{"formula": "rhombohedral VNbTi₂N₄", "sg": "R3m", "case": "biaxially strained by +1.5% in the (10-10) plane", "xc": "MACE-MPA-0 (machine-learned potential)", "strain-induced change in total energy [meV/atom]": 5.228, "average of the two in-plane principal stresses (tension taken as positive) [GPa]": 5.798}
{"formula": "Co2Ni2GeSi3", "sg": "Pm", "case": "-4.5% biaxial strain in the (100) plane", "xc": "MACE-MPA-0 (machine-learned potential)", "strain-induced change in total energy [meV/atom]": 42.16, "average of the two in-plane principal stresses (tension taken as positive) [GPa]": -12.43}
{"formula": "orthorhombic NiGe", "sg": "Pnma", "case": "+0.8% biaxial strain in the (010) plane", "xc": "GGA-PBE", "remark": "doubtful", "strain-induced change in total energy [meV/atom]": 0.888}
{"formula": "tetragonal ZrZn₄Sb₂As₂", "sg": "P4/mmm", "case": "biaxially strained by +3% in the (001) plane", "xc": "r²SCAN", "remark": "doubtful", "strain-induced change in total energy [meV/atom]": 12.39}
{"formula": "4H-Ge", "case": "biaxially strained by +1% in the (0001) plane", "xc": "DFT-LDA", "strain-induced change in total energy [meV/atom]": 2.383, "average of the two in-plane principal stresses (tension taken as positive) [GPa]": 1.692}
{"formula": "Cd2Al3GaS8", "sg": "C2", "case": "+1.5% biaxial strain in the (010) plane", "xc": "r²SCAN", "strain-induced change in total energy [meV/atom]": 1.321, "average of the two in-plane principal stresses (tension taken as positive) [GPa]": 0.673}
{"formula": "rhombohedral ordered Hg₀.₆Zn₀.₄Se₀.₄Te₀.₆", "sg": "R3m", "case": "uniaxial strain ε = -1.2% along [11-20]", "xc": "Stillinger-Weber (force field)", "strain-induced change in total energy [meV/atom]": 0.560, "uniaxial stress σ (positive in tension) [GPa]": -0.480}
{"formula": "hexagonal Pd₆GeSi₂", "sg": "P-6", "case": "biaxially strained by +1.5% in the (0001) plane", "xc": "GGA-PBE", "strain-induced change in total energy [meV/atom]": 2.300, "average of the two in-plane principal stresses (tension taken as positive) [GPa]": 1.520}
{"formula": "rhombohedral MoZr₂Ti₂C₅", "sg": "R3m", "case": "biaxially strained by +1.5% in the (0001) plane", "xc": "MACE-MPA-0 (machine-learned potential)", "strain-induced change in total energy [meV/atom]": 7.463, "average of the two in-plane principal stresses (tension taken as positive) [GPa]": 6.902}
{"formula": "monoclinic Ta₂LuYO₈", "sg": "P2", "case": "biaxially strained by +1% in the (001) plane", "xc": "GGA-PBEsol", "strain-induced change in total energy [meV/atom]": 1.742, "average of the two in-plane principal stresses (tension taken as positive) [GPa]": 2.579}
{"formula": "tetragonal SnNbBa₂O₆", "sg": "P4/mmm", "case": "+1.6% biaxial strain in (110), no Poisson relaxation", "xc": "PET-OMat-S (machine-learned potential)", "strain-induced change in total energy [meV/atom]": 5.597, "average of the two in-plane principal stresses (tension taken as positive) [GPa]": 3.643}
{"formula": "rhombohedral ordered PbS₀.₅Se₀.₅", "sg": "R-3m", "case": "+4.5% biaxial strain in (0001), no Poisson relaxation", "xc": "PET-MAD-S 1.6 (machine-learned potential)", "strain-induced change in total energy [meV/atom]": 37.18, "average of the two in-plane principal stresses (tension taken as positive) [GPa]": 4.300}
{"formula": "monoclinic ordered GeS₀.₅Te₀.₅", "sg": "Pm", "case": "[001], [010] shear strain component = +4.5%", "xc": "WC", "strain-induced change in total energy [meV/atom]": 1.748, "tangential stress [GPa]": 0.503}
{"formula": "CuPt-ordered In₀.₅Ga₀.₅P", "case": "+2% biaxial strain in (0001), no Poisson relaxation", "xc": "GFN1-xTB (tight binding)", "strain-induced change in total energy [meV/atom]": 9.427, "average of the two in-plane principal stresses (tension taken as positive) [GPa]": 2.987}
{"formula": "cubic Co₄NbTi", "sg": "F-43m", "case": "+3.6% biaxial strain in (111), no Poisson relaxation", "xc": "MACE-MPA-0 (machine-learned potential)", "strain-induced change in total energy [meV/atom]": 41.59, "average of the two in-plane principal stresses (tension taken as positive) [GPa]": 13.42}
{"formula": "wurtzite Si₀.₅Ge₀.₅", "sg": "P6₃mc", "case": "+2.4% strain along [11-20], no Poisson relaxation", "xc": "r²SCAN", "strain-induced change in total energy [meV/atom]": 6.476, "uniaxial stress σ (positive in tension) [GPa]": 4.016}
{"formula": "monoclinic ordered Ge₀.₂₅Si₀.₇₅O₂", "sg": "C2", "case": "uniaxial strain ε = +1.2% along [010]", "xc": "SevenNet-l3i5+D3(BJ) (machine-learned potential)", "strain-induced change in total energy [meV/atom]": 0.316, "uniaxial stress σ (positive in tension) [GPa]": 0.598}
{"formula": "21R-SiC", "sg": "R3m", "case": "+1.5% strain along [0001], no Poisson relaxation", "xc": "PET-OMat-S (machine-learned potential)", "strain-induced change in total energy [meV/atom]": 3.631, "uniaxial stress σ (positive in tension) [GPa]": 7.443}
{"formula": "orthorhombic AlCu₃Ag₄", "sg": "Pmm2", "case": "biaxially strained by +2% in the (100) plane", "xc": "EAM (force field)", "strain-induced change in total energy [meV/atom]": 6.478, "average of the two in-plane principal stresses (tension taken as positive) [GPa]": 3.370}
{"formula": "trigonal ordered W₀.₂₅Mo₀.₇₅Se₀.₅Te₁.₅", "sg": "P3m1", "case": "biaxially strained by +4.5% in the (0001) plane", "xc": "rev-vdW-DF2", "strain-induced change in total energy [meV/atom]": 45.12, "average of the two in-plane principal stresses (tension taken as positive) [GPa]": 6.188}
{"formula": "hexagonal V₃Ga₃N₈", "sg": "P-6", "case": "uniaxial strain ε = -0.8% along [11-20]", "xc": "revPBE", "remark": "doubtful: it includes the strain energy of another functional's geometry", "strain-induced change in total energy [meV/atom]": 1.561}
{"formula": "rhombohedral AlScMgO₄", "sg": "R3m", "case": "uniaxial strain ε = +0.8% along [11-20]", "xc": "rigid-ion Morse (force field)", "strain-induced change in total energy [meV/atom]": 0.389, "uniaxial stress σ (positive in tension) [GPa]": 1.408}
{"formula": "monoclinic ordered Cd₀.₅Zn₀.₅O", "sg": "Cm", "case": "biaxially strained by +0.75% in the (001) plane", "xc": "CHGNet 0.3.0 (machine-learned potential)", "strain-induced change in total energy [meV/atom]": 0.535, "average of the two in-plane principal stresses (tension taken as positive) [GPa]": 0.806}
{"formula": "orthorhombic NbAlO₄", "sg": "Cmmm", "case": "uniaxial strain ε = +1% along [001]", "xc": "DFT-LDA", "strain-induced change in total energy [meV/atom]": 1.234, "uniaxial stress σ (positive in tension) [GPa]": 4.119}
{"formula": "Sb2Se2Te", "sg": "R-3m", "case": "+3% biaxial strain in the (0001) plane", "xc": "PBE+D3", "strain-induced change in total energy [meV/atom]": 12.30, "average of the two in-plane principal stresses (tension taken as positive) [GPa]": 2.204}
{"formula": "theta-Al₂O₃", "case": "-4.5% biaxial strain in (001), no Poisson relaxation", "xc": "DFT-LDA", "strain-induced change in total energy [meV/atom]": 52.63, "average of the two in-plane principal stresses (tension taken as positive) [GPa]": -21.19}
{"formula": "double perovskite TaLa₂LiO₆", "case": "biaxially strained by -2% in the (001) plane", "xc": "PET-MAD-S 1.6 (machine-learned potential)", "strain-induced change in total energy [meV/atom]": 5.193, "average of the two in-plane principal stresses (tension taken as positive) [GPa]": -3.406}
{"formula": "Ga3AlO6", "sg": "R3", "case": "+1.5% uniaxial strain along [0001]", "xc": "PET-OMat-S (machine-learned potential)", "strain-induced change in total energy [meV/atom]": 2.051, "uniaxial stress σ (positive in tension) [GPa]": 4.343}
{"formula": "trigonal CrMo₃S₄Se₄", "sg": "P3m1", "case": "+1.6% strain along [11-20], no Poisson relaxation", "xc": "GFN1-xTB (tight binding)", "remark": "doubtful: it relaxed to a cell whose proportions differ from the given one's by over 8%", "strain-induced change in total energy [meV/atom]": 1.669, "uniaxial stress σ (positive in tension) [GPa]": 1.842}
{"formula": "zinc-blende GaAs", "case": "biaxially strained by +1.5% in the (001) plane", "xc": "optB88-vdW", "strain-induced change in total energy [meV/atom]": 3.036, "average of the two in-plane principal stresses (tension taken as positive) [GPa]": 1.444}
{"formula": "rhombohedral CsBrF₆", "sg": "R-3", "case": "-2.25% strain along [0001], no Poisson relaxation", "xc": "GGA-PBEsol", "strain-induced change in total energy [meV/atom]": 1.135, "uniaxial stress σ (positive in tension) [GPa]": -0.736}
{"formula": "tetragonal NiCo₃Si₈", "sg": "I4/mmm", "case": "uniaxial strain ε = +1.5% along [110]", "xc": "GFN1-xTB (tight binding)", "strain-induced change in total energy [meV/atom]": 1.070, "uniaxial stress σ (positive in tension) [GPa]": 1.688}